DFT results

We ran TASK on extra H atom at an interstitial site near the amorphous La2O3/amorphous SiO2 interface (layer: amorphous La2O3, distance from interface 2: 3.0 Å, bonded atoms: 1 La + 1 O (charge +1), 3 La (charge -1)) (remark: one site in one model; a metastable level in HSE06; the H stays a proton, with its electrons on the stack's own atoms; not converged with the cell's size; its depth differs with its charge; the same calculation in HSE06 missed its lab check) and found that its Fermi level above the amorphous La2O3 VBM at which charge states 0 and -1 have equal formation energy is 0.26 eV.